Calculated properties

According to DFT (r2SCAN), Zr$_{3}$TaC$_{4}$ in Pm$\bar{3}$m has a shear modulus of 197 GPa and a Young's modulus of 470 GPa. According to DFT (PBEsol), Tl$_{3}$HgCdTa$_{3}$O$_{14}$ in C2/c has a shear modulus of 58 GPa and a Young's modulus of 154 GPa. According to r2SCAN+rVV10, Cu$_{3}$Ga$_{4}$Se$_{8}$ in Pm has a shear modulus of 25 GPa and a Young's modulus of 65 GPa. According to r2SCAN+rVV10, Sc$_{7}$In$_{3}$S$_{12}$ in P2$_{1}$/m has a shear modulus of 27 GPa and a Young's modulus of 64 GPa.